Relaxed structures from a DFT study of the ligand transfer F* + SOCl2 → Cl* + SOFCl, which hands Cl to a top Li atom (originally bonded to 5 F) on LiF(100)

They can include metastable forms and reference structures, such as a clean host or a free molecule. Learned potentials proposed many of the starting structures, and made any amorphous part.

A slab (Cl2F75Li75OS), relaxed in r2SCAN+rVV10 with the first 60 atoms held:
154
Lattice="11.5842 0 0 -5.4514 10.2214 0 0 0 25" pbc="T T F"
F 0 0 6
F 2.726 0.682 6.001
F 5.452 1.363 6.001
F 8.177 2.044 6.001
F -0.681 2.726 6
F 2.045 3.407 6.001
F 4.77 4.088 6
F 7.496 4.77 6
F -1.363 5.451 6
F 1.363 6.133 6.001
F 4.089 6.814 6
F 6.814 7.496 6
F -2.044 8.177 6
F 0.682 8.859 6
F 3.407 9.54 6
Li 7.155 0.34 6.057
Li 9.881 1.022 6.057
Li 1.022 1.703 6.057
Li 3.748 2.385 6.057
Li 6.473 3.066 6.057
Li 9.199 3.748 6.058
Li 0.341 4.429 6.057
Li 3.066 5.111 6.057
Li 5.792 5.792 6.057
Li -3.066 6.473 6.057
Li -0.341 7.155 6.058
Li 2.385 7.836 6.057
Li 5.111 8.518 6.057
Li -3.748 9.199 6.057
Li -1.022 9.881 6.058
Li 0 0 7.998
F 7.155 0.341 8.009
Li 2.725 0.681 7.998
F 9.881 1.022 8.008
Li 5.451 1.363 7.999
F 1.023 1.704 8.008
Li 8.177 2.044 7.998
F 3.748 2.385 8.009
Li -0.682 2.725 7.998
F 6.474 3.067 8.008
Li 2.044 3.407 7.998
F 9.2 3.748 8.008
Li 4.77 4.088 7.998
F 0.341 4.429 8.008
Li 7.495 4.77 7.998
F 3.067 5.111 8.009
Li -1.363 5.451 7.998
F 5.793 5.792 8.008
Li 1.363 6.133 7.998
F -3.066 6.474 8.008
Li 4.088 6.814 7.998
F -0.34 7.155 8.008
Li 6.814 7.495 7.998
F 2.385 7.837 8.009
Li -2.045 8.177 7.998
F 5.111 8.518 8.008
Li 0.681 8.858 7.998
F -3.747 9.199 8.008
Li 3.407 9.54 7.998
F -1.022 9.881 8.008
F 0 0 9.993
Li 7.154 0.341 9.994
F 2.726 0.681 9.992
Li 9.879 1.021 9.993
F 5.452 1.363 9.995
Li 1.025 1.702 9.991
F 8.176 2.044 9.993
Li 3.749 2.385 9.994
F -0.68 2.725 9.99
Li 6.472 3.065 9.997
F 2.044 3.407 9.992
Li 9.199 3.747 9.988
F 4.772 4.088 9.994
Li 0.342 4.431 9.992
F 7.495 4.769 9.993
Li 3.067 5.111 9.994
F -1.362 5.453 9.991
Li 5.791 5.793 9.994
F 1.362 6.134 9.992
Li -3.067 6.475 9.994
F 4.089 6.815 9.993
Li -0.34 7.156 9.992
F 6.815 7.495 9.993
Li 2.385 7.837 9.994
F -2.044 8.176 9.993
Li 5.111 8.518 9.994
F 0.681 8.859 9.994
Li -3.747 9.199 9.994
F 3.407 9.541 9.993
Li -1.022 9.881 9.994
F 7.156 0.342 11.982
Li 2.727 0.681 11.989
F 9.88 1.024 11.978
Li 5.45 1.364 11.995
F 1.022 1.703 11.975
Li 8.168 2.043 11.991
F 3.745 2.384 11.977
Li -0.67 2.719 11.976
F 6.476 3.066 11.991
Li 2.047 3.408 11.988
F 9.204 3.747 11.966
Li 4.771 4.087 11.994
F 0.34 4.429 11.977
Li 7.49 4.767 11.984
F 3.064 5.113 11.975
Li -1.36 5.46 11.982
F 5.794 5.793 11.98
Li 1.364 6.134 11.989
F -3.065 6.472 11.982
Li 4.087 6.815 11.989
F -0.341 7.154 11.98
Li 6.815 7.495 11.991
F 2.384 7.838 11.978
Li -2.044 8.178 11.99
F 5.109 8.519 11.977
Li 0.681 8.86 11.992
F -3.748 9.199 11.977
Li 3.406 9.54 11.989
F -1.023 9.878 11.977
Li -5.45 10.219 11.987
Li 7.151 0.336 13.94
Li 9.887 1.014 13.927
Li 1.026 1.702 13.931
Li 3.742 2.386 13.939
Li 9.248 3.74 13.863
Li 0.353 4.431 13.931
Li 3.066 5.11 13.932
Li 5.774 5.803 13.937
Li -3.061 6.495 13.948
Li -0.338 7.157 13.936
Li 2.385 7.836 13.933
Li 5.11 8.519 13.932
Li -3.751 9.202 13.932
Li -1.024 9.881 13.934
F -0.001 0.001 13.987
F 2.721 0.681 13.987
F 5.444 1.353 13.98
F 8.195 2.05 14.004
F -0.677 2.725 13.984
Li 6.423 3.043 13.997
F 2.041 3.407 13.986
F 4.758 4.097 13.972
F 7.512 4.77 13.987
F -1.364 5.444 13.996
F 1.362 6.132 13.987
F 4.086 6.819 13.987
F 6.81 7.5 13.982
F -2.044 8.178 13.991
F 0.682 8.856 13.989
F 3.407 9.542 13.989
O 6.676 3.298 16.305
S 7.997 3.861 16.438
Cl 7.778 5.887 16.954
Cl 8.745 3.184 18.268
